At the detailed balance with unit sticking on r2SCAN+rVV10//rev-vdW-DF2 level, the CH$_3$/Ir(100) adsorption system (remark: the same calculation in rev-vdW-DF2 missed its lab check on binding energies) shows a log10 of the desorption rate constant in s⁻¹ (200 °C) of -7.8, a log10 of the desorption rate constant in s⁻¹ (300 °C) of -3.6 and a log10 of the desorption rate constant in s⁻¹ (400 °C) of -0.6.

According to detailed balance with unit sticking on RPBE//rev-vdW-DF2, NiCp2 adsorbed on Al-terminated Ni2Al3(10-11) (remark: the same calculation in rev-vdW-DF2 missed its lab check on binding energies) has a log10 of the desorption rate constant in s⁻¹ (200 °C) of 9.7, a log10 of the desorption rate constant in s⁻¹ (300 °C) of 11.2 and a log10 of the desorption rate constant in s⁻¹ (400 °C) of 12.2.

According to detailed balance with unit sticking on optB88-vdW//rev-vdW-DF2, SiBr$_2$ bound to the Si-terminated (210) face of HfSi (unit cell with b < c < a) (remark: the same calculation in rev-vdW-DF2 missed its lab check on binding energies; some starts fell apart, so it may be short-lived) has a log10 of the desorption rate constant in s⁻¹ (200 °C) of -12.8, a log10 of the desorption rate constant in s⁻¹ (300 °C) of -7.6 and a log10 of the desorption rate constant in s⁻¹ (400 °C) of -4.1.

At the detailed balance with unit sticking on r2SCAN+rVV10//rev-vdW-DF2 level, cyclo[CH2CH2CH2CHCH] adsorbed on Mo/N-terminated β-Mo2N(001) (remark: the same calculation in rev-vdW-DF2 missed its lab check on binding energies) shows a log10 of the desorption rate constant in s⁻¹ (200 °C) of -2.0, a log10 of the desorption rate constant in s⁻¹ (300 °C) of 1.6 and a log10 of the desorption rate constant in s⁻¹ (400 °C) of 4.0.

At the detailed balance with unit sticking on r2SCAN+rVV10//rev-vdW-DF2 level, SiCl$_3$I on the Si/Ti-terminated (0001) surface of Ti$_5$Si$_3$ (remark: the same calculation in rev-vdW-DF2 missed its lab check on binding energies; run without spin, with rev-vdW-DF2's change with spin added; the program warned about an electronic state) shows a log10 of the desorption rate constant in s⁻¹ (200 °C) of -9.9, a log10 of the desorption rate constant in s⁻¹ (300 °C) of -5.3 and a log10 of the desorption rate constant in s⁻¹ (400 °C) of -2.1.

According to detailed balance with unit sticking on r2SCAN+rVV10//rev-vdW-DF2, Al(EtCp)(CH3)2 adsorbed on Al-terminated NiAl(100) (remark: the same calculation in rev-vdW-DF2 missed its lab check on binding energies; an adsorbate's ring lies on the surface, and has nearly left its metal) has a log10 of the desorption rate constant in s⁻¹ (200 °C) of -11.5, a log10 of the desorption rate constant in s⁻¹ (300 °C) of -5.9 and a log10 of the desorption rate constant in s⁻¹ (400 °C) of -2.0.

According to detailed balance with unit sticking on RPBE//rev-vdW-DF2, SiCl3OC(CH3)(CHC(CH3)(O)) adsorbed on Sc/Si-terminated ScSi(010) (axes c < a < b) (remark: the same calculation in rev-vdW-DF2 missed its lab check on binding energies; a lower, chelated state may have been missed) has a log10 of the desorption rate constant in s⁻¹ (200 °C) of 2.5, a log10 of the desorption rate constant in s⁻¹ (300 °C) of 5.4 and a log10 of the desorption rate constant in s⁻¹ (400 °C) of 7.3.

At the detailed balance with unit sticking on rev-vdW-DF2 level, surface-bound PF$_3$ on silicon-terminated Mo$_5$Si$_3$(110) (remark: this method missed its lab check on binding energies) shows a log10 of the desorption rate constant in s⁻¹ (200 °C) of 4.4, a log10 of the desorption rate constant in s⁻¹ (300 °C) of 6.5 and a log10 of the desorption rate constant in s⁻¹ (400 °C) of 7.9.

According to detailed balance with unit sticking on r2SCAN+rVV10//rev-vdW-DF2, the PtF$_6$/Pt(111) adsorption system (remark: the same calculation in rev-vdW-DF2 missed its lab check on binding energies) has a log10 of the desorption rate constant in s⁻¹ (200 °C) of -25.1, a log10 of the desorption rate constant in s⁻¹ (300 °C) of -17.8 and a log10 of the desorption rate constant in s⁻¹ (400 °C) of -12.7.

According to detailed balance with unit sticking on optB88-vdW//rev-vdW-DF2, CH$_3$N(CH$_3$)CH$_2$C(CH$_3$)O adsorbed on η2-CuAl(001) terminated by Al and Cu (axes b < c < a) (remark: the same calculation in rev-vdW-DF2 missed its lab check on binding energies) has a log10 of the desorption rate constant in s⁻¹ (200 °C) of -10.8, a log10 of the desorption rate constant in s⁻¹ (300 °C) of -5.3 and a log10 of the desorption rate constant in s⁻¹ (400 °C) of -1.6.

At the detailed balance with unit sticking on RPBE//rev-vdW-DF2 level, Ru(chd)(CO)3 adsorbed on Al/Ru-terminated RuAl(110) (chd: 1,3-cyclohexadiene) (remark: the same calculation in rev-vdW-DF2 missed its lab check on binding energies) shows a log10 of the desorption rate constant in s⁻¹ (200 °C) of 6.4, a log10 of the desorption rate constant in s⁻¹ (300 °C) of 8.9 and a log10 of the desorption rate constant in s⁻¹ (400 °C) of 10.6.

According to detailed balance with unit sticking on optB88-vdW//rev-vdW-DF2, Mo(C$_6$H$_6$)$_2$(ads) on the mixed Mo–Si termination of tetragonal MoSi$_2$(110) (remark: the same calculation in rev-vdW-DF2 missed its lab check on binding energies) has a log10 of the desorption rate constant in s⁻¹ (200 °C) of 6.4, a log10 of the desorption rate constant in s⁻¹ (300 °C) of 8.1 and a log10 of the desorption rate constant in s⁻¹ (400 °C) of 9.2.

According to detailed balance with unit sticking on rev-vdW-DF2, HI adsorbed on Al/Cu-terminated θ-CuAl2(101) (remark: this method missed its lab check on binding energies; some starts fell apart, so it may be short-lived) has a log10 of the desorption rate constant in s⁻¹ (200 °C) of 11.7, a log10 of the desorption rate constant in s⁻¹ (300 °C) of 12.1 and a log10 of the desorption rate constant in s⁻¹ (400 °C) of 12.3.

According to detailed balance with unit sticking on optB88-vdW//rev-vdW-DF2, Ni(EtCp)2 adsorbed on Ni/Si-terminated NiSi(010) (axes b < a < c) (remark: the same calculation in rev-vdW-DF2 missed its lab check on binding energies) has a log10 of the desorption rate constant in s⁻¹ (200 °C) of -4.7, a log10 of the desorption rate constant in s⁻¹ (300 °C) of -0.3 and a log10 of the desorption rate constant in s⁻¹ (400 °C) of 2.8.

At the detailed balance with unit sticking on optB88-vdW//rev-vdW-DF2 level, TaCp(CO)4 adsorbed on N-terminated ε-TaN(10-11) (remark: the same calculation in rev-vdW-DF2 missed its lab check on binding energies) shows a log10 of the desorption rate constant in s⁻¹ (200 °C) of -21.9, a log10 of the desorption rate constant in s⁻¹ (300 °C) of -14.6 and a log10 of the desorption rate constant in s⁻¹ (400 °C) of -9.5.

According to detailed balance with unit sticking on optB88-vdW//rev-vdW-DF2, the NHNH/Rh(100) adsorption system (remark: the same calculation in rev-vdW-DF2 missed its lab check on binding energies) has a log10 of the desorption rate constant in s⁻¹ (200 °C) of -13.8, a log10 of the desorption rate constant in s⁻¹ (300 °C) of -8.3 and a log10 of the desorption rate constant in s⁻¹ (400 °C) of -4.5.

At the detailed balance with unit sticking on r2SCAN+rVV10//rev-vdW-DF2 level, cyclo[CH(CH$_3$)CH$_2$CH$_2$CH$_2$CH$_2$] on Al-terminated D0₂₃-type ZrAl$_3$(110) (remark: the same calculation in rev-vdW-DF2 missed its lab check on binding energies) shows a log10 of the desorption rate constant in s⁻¹ (200 °C) of 11.6, a log10 of the desorption rate constant in s⁻¹ (300 °C) of 12.3 and a log10 of the desorption rate constant in s⁻¹ (400 °C) of 12.8.

According to detailed balance with unit sticking on r2SCAN+rVV10//rev-vdW-DF2, the SiH$_4$–TiSi$_2$(131) adsorption system (Strukturbericht C54 substrate, Si/Ti termination, Miller indices in the a < b < c setting) (remark: the same calculation in rev-vdW-DF2 missed its lab check on binding energies; some starts fell apart, so it may be short-lived) has a log10 of the desorption rate constant in s⁻¹ (200 °C) of 3.7, a log10 of the desorption rate constant in s⁻¹ (300 °C) of 5.8 and a log10 of the desorption rate constant in s⁻¹ (400 °C) of 7.2.

According to detailed balance with unit sticking on RPBE//rev-vdW-DF2, the CuCl/Cu(111) adsorption system (remark: the same calculation in rev-vdW-DF2 missed its lab check on binding energies) has a log10 of the desorption rate constant in s⁻¹ (200 °C) of -1.7.

According to detailed balance with unit sticking on optB88-vdW//rev-vdW-DF2, SiCl$_4$ on the Si-terminated ZrSi$_2$(021) surface (axes c < a < b) (remark: the same calculation in rev-vdW-DF2 missed its lab check on binding energies) has a log10 of the desorption rate constant in s⁻¹ (200 °C) of 11.2, a log10 of the desorption rate constant in s⁻¹ (300 °C) of 11.9 and a log10 of the desorption rate constant in s⁻¹ (400 °C) of 12.4.

According to detailed balance with unit sticking on optB88-vdW//rev-vdW-DF2, CH$_2$CNH on the Co/Si-terminated (110) surface of CoSi$_2$ (remark: the same calculation in rev-vdW-DF2 missed its lab check on binding energies) has a log10 of the desorption rate constant in s⁻¹ (200 °C) of -6.4, a log10 of the desorption rate constant in s⁻¹ (300 °C) of -2.1 and a log10 of the desorption rate constant in s⁻¹ (400 °C) of 0.9.